cubic strontium titanium trioxide (space group Pm-3m), Fe substitutional on Ti, 1 of 8 replaced by PBE (remark: doubtful: it includes the strain energy of another functional's geometry) -> substitutional energy 6.1 eV
monoclinic WMo<sub>6</sub> (space group C2/m) by PBE -> unit-cell parameter a 9.489 Å, b-axis length 4.471 Å, cell length c 5.245 Å, mass per unit volume 11.40 g cm⁻³, average nearest-neighbor distance 2.736 Å, angle between the a and c axes of the conventional cell 95.80 degrees
tetragonal TiCoNiAl (space group P4mm) by PBE (remark: without LO-TO splitting) -> highest Γ-point phonon frequency 368 cm-1
Cu2GaScO4 (space group P-3m1), Si substituting for Ga, 1 in 4 by PBEsol -> unit-cell parameter a 3.087 Å, cell length c 11.41 Å, average of the 6 shortest interatomic distances from the doping site 1.859 Å, relative change in volume per atom -0.215 %
CaMgCo4O8 (space group Amm2) by r²SCAN+rVV10 (remark: doubtful) -> hole effective mass (harmonic mean over directions) 6.840 m_0
cubic Li<sub>2</sub>CdCl<sub>4</sub> (space group Fd-3m) by PBE -> m<sub>e</sub>* 0.42 m_0
(110)-oriented orthorhombic Fe<sub>3</sub>CoB<sub>2</sub> surface (space group Fmm2), film 5.3 angstroms in thickness by r2SCAN (remark: doubtful) -> WF 4.2 eV
(001)-oriented monoclinic HfVO<sub>4</sub> surface (space group P2<sub>1</sub>), film 14.9 angstroms in thickness by vdW-DF-cx -> WF 2.6 eV
monoclinic AgCuAl<sub>2</sub> (space group P2/m), biaxially strained by +2.4% in the ordered crystal's own (001) plane by PBE -> unit-cell parameter a 4.741 Å, b-axis length 2.969 Å, cell length c 4.840 Å
(10-10)-oriented rhombohedral Cd<sub>3</sub>In surface (space group R-3m), film 5.8 angstroms in thickness by PBE -> surface formation energy 0.3 J/m²
tetragonal plumbous iodide (PbI<sub>2</sub>) (space group P4<sub>2</sub>/mnm), (001) slab, film 11.8 angstroms in thickness by HSE06@PBE -> valence band maximum below the vacuum level 6.2 eV
(11-20)-oriented trigonal Li<sub>2</sub>F surface (space group P-3m1), film 7.2 angstroms in thickness by r2SCAN -> mean density of states in a window of roughly ±0.2 eV centred on E<sub>F</sub> 0.192 states/eV per atom
(001)-oriented rock-salt caesium chloride surface (space group Fm-3m), film 6.9 angstroms in thickness by PBE -> electron affinity (EA) 1.1 eV
paratellurite (tellurium(IV) oxide), (001) slab, film 9.3 angstroms in thickness by PBE+D3 -> electron affinity (EA) 2.8 eV
zinc-blende SnC (space group F-43m) by MACE-MPA-0+D3(BJ) (machine-learned potential) -> aggregate compressional wave velocity V<sub>P</sub> 5.738 km s⁻¹, isotropic aggregate V<sub>S</sub> 2.684 km s⁻¹, Debye temperature Θ<sub>D</sub> from the average sound velocity 358.9 K
rhombohedral InAlNSb (space group R3m), Sn substitutional on Sb, 1 of 7 replaced by PBE -> unit-cell parameter a 3.898 Å, cell length c 20.19 Å, average of the 4 shortest interatomic distances from the doping site 2.721 Å, relative change in volume per atom -0.590 %